DFT results

We ran HSE06 + one-dimensional multiphonon theory on a Be-on-Ga substitution next to a Ga-site vacancy in zinc-blende GaAs (total spin moment of 2 μB in the -2 charge state and 1 μB in the -3 charge state) (remark: the pair isn't bound at some charges; from an extrapolated curve; other routes probably dominate; such values missed their lab check badly, and real capture can be far faster) and found that its direct multiphonon-emission cross section for conduction-band electron capture at 300 K, q = -2 is 1.5e-20 cm², its direct multiphonon-emission cross section for conduction-band electron capture at 150 K, q = -2 is 6.8e-23 cm², its direct multiphonon-emission cross section for conduction-band electron capture at 450 K, q = -2 is 1.5e-19 cm², its direct multiphonon electron capture coefficient at 300 K for the defect in charge state -2 is 7.1e-13 cm³/s and its thermal activation energy of σ_n near 300 K, electron capture at q = -2 is 0.17 eV. We ran rev-vdW-DF2 on the TS for inward diffusion of N at Si-terminated NbSi2(10-12) (N coverage 1.0 × 10¹⁴ cm⁻², lowest-energy adsorption site ↔ lowest-energy subsurface site no deeper than 2.15 Å) and found that its h_N above the clean-surface top atomic plane is -1.03 angstrom, its shortest N–Si distance is 1.71 angstrom, its shortest N–Nb distance is 2.02 angstrom and its q_Bader(N) is -1.72 e. We ran HSE06-D3(BJ)//r2SCAN+rVV10 on the reaction O-H* + TiCl4 → O-TiCl3* + HCl (first ligand exchange) on chlorinated α-Al2O3(0001) with 5.1 terminal Cl and 5.1 bridging OH per nm² (computational cell spanning 1.37 nm^2) (remark: r2SCAN+rVV10 missed its lab check on barriers) and found that its activation energy from the adsorbed state is 1.91 eV, its E(TS) − E(separated reactants) is 1.53 eV, its reverse E_a, largest rise from a local minimum to a saddle along the reverse path is 0.29 eV and its overall energy barrier including desorption (largest rise from any state to a subsequent one) is 1.91 eV. When the reaction Ru(EtCp)(dmpd)* → Ru(EtCp)* + dmpd* on Ru(0001) precovered with 7.5 NH per nm² (1.59 nm² cell, dmpd: 2,4-dimethylpentadienyl) is calculated with optB88-vdW//rev-vdW-DF2 (remark: the same calculation in rev-vdW-DF2 missed its lab check on clean surfaces' barriers; the layer has a lower arrangement that the search missed; DFT didn't follow the whole path; it binds differently on the clean surface; the clean surface's value is doubtful), the transition-state energy relative to that on the clean surface, both referenced to the gas phase is 1.38 eV. We ran HSE06//r2SCAN+rVV10 on an individual gold adatom on the surface of monolayer 1T-HfSe2 (remark: the same calculation in r2SCAN+rVV10 missed its lab check on barriers; the program warned about an electronic state; may depend on the cell and k-mesh) and found that its ΔE_hop, easy direction is 0.168 eV. We ran r2SCAN molecular dynamics on the recoil ejection of MoCl from the surface of initially clean Mo(110) surface with Cl at a coverage of 7.2 × 10¹⁴ cm⁻² (recoil of 10.42 eV along the outward normal given to the entire MoCl group with the ligands it shares with neighbours, 10 Mo–Mo, 1 Mo–Cl and 2 Cl–Mo surface bonds, Mo 1.90 Å beneath the top atom, cell area 0.84 nm², 0 K, one trajectory) and found that its maximum retarding force on the recoiling MoCl fragment is 5.34 eV/Å, its vertical displacement of MoCl at maximum force is 0.91 angstrom, its ejection angle from the surface normal as the MoCl clears the surface is 48 °, its lateral kinetic energy of MoCl as it clears the surface is 0.32 eV, its kinetic energy of MoCl in its center-of-mass frame as it clears the surface is 0.44 eV and its slab KE as the MoCl fragment clears the surface is 1.42 eV. We ran hybrid DFT (HSE06) on a Ga-on-Hf substitution next to an O-site vacancy in ordered Hf0.5Zr0.5O2 in Pc (at an O site coordinated by 2 Hf and 1 Zr (mean distance 2.11 Å), magnetic moment 1 μB in charge state 0 and 0 μB in charge state -1) (remark: one charge is never the lowest (negative U); the host also self-traps holes; such energies were too low in their lab check) and found that its classical (Franck-Condon) emission energy for radiative hole capture at charge -1 is 1.62 eV and its E_opt (vertical), hole photoionization to the valence band from charge 0 is 4.93 eV. When a Zn atom (bonded to 4 O; 3.05 Å from the defect) at interstitial H (charge +1; as a hydroxyl; nearest metals Zn at 2.4 Å, Zn at 2.4 Å, Zn at 2.6 Å, Zn at 2.6 Å and In at 2.6 Å) in amorphous indium zinc oxide with an atomic In:Zn ratio of 1:3 is calculated with DFT (r2SCAN) (remark: not checked against measurements; a learned potential made the glass; without the cell's charged background, about 0.2 eV higher per unit of positive charge; with the core hole its sign may differ), the Zn 1s BE shift (initial state only) vs. mean Zn BE of the defect-free film is 0.14 eV and the Zn 1s binding energy shift in the initial-state approximation, relative to the same atom without the defect is 0.04 eV. When one impact of a neutral 25 eV Xe atom on adsorbate-free monoclinic HfO2(-111) (along the surface normal, aiming point 0.1 Å from the uppermost Hf atom, trajectory missing O at the top by 1.69 Å and Hf 0.9 Å below the top by 0.10 Å, 0 K slab, at the instant of maximum force on the projectile) is calculated with PBEsol on r2SCAN geometries (remark: not checked against measurements; one trajectory, not a mean), the E_pot relative to the resting slab plus the isolated projectile is 15.35 eV. We ran DFT (r2SCAN) on a Zn atom (neighbours O at 1.88, 1.93 and 1.98 Å; nearest metal Ga at 2.66 Å; 4.66 Å from the defect) with the most spin in its sphere at an O vacancy holding one H (charge 0; as H on metal; the missing O was bonded to 2 Ga and 1 Zn; nearest metals Ga at 1.7 Å, Zn at 2.0 Å, Ga at 2.3 Å, Zn at 3.2 Å and Ga at 3.3 Å) in amorphous In-Ga-Zn oxide (In:Ga:Zn = 1:3:6) (remark: not checked against measurements; a learned potential made the glass; the isotropic part lacks core polarization; this form is never the stable one in HSE06) and found that its ⁶⁷Zn Fermi contact coupling constant is 307 MHz, its principal ⁶⁷Zn HFCC (smallest in magnitude) is 293 MHz, its ⁶⁷Zn HFC tensor principal value of intermediate magnitude is 294 MHz and its ⁶⁷Zn HFC tensor principal value of greatest magnitude is 334 MHz. We ran DFT (r2SCAN) on an H atom (neighbours Ga at 1.58 Å (which has 3 O); nearest O at 2.79 and 2.84 Å) at an O vacancy holding one H (charge 0; as H on metal; the missing O was bonded to 3 Ga; nearest metals Ga at 2.2 Å, Ga at 2.3 Å, Ga at 2.4 Å, Ga at 2.7 Å and Zn at 3.0 Å) in amorphous gallium zinc oxide with an atomic Ga:Zn ratio of 2:1 (remark: a learned potential made the glass; this form is never the stable one in HSE06) and found that its s contribution to the local spin moment in the PAW sphere is 0.009 electrons. We ran RPBE//rev-vdW-DF2 on adsorbed atomic F on Si-terminated tetragonal-phase WSi2(112) precovered with 14.5 × 10¹⁴ Si atoms/cm² (periodic surface cell of 1.24 square nanometres) (remark: the same calculation in rev-vdW-DF2 missed its lab check on clean surfaces; the surface itself rearranges; the search may have missed a lower arrangement of the layer) and found that its E_ads (negative if bound) is -5.21 eV and its E_ads − E_ads(clean surface), positive if weaker is 0.05 eV.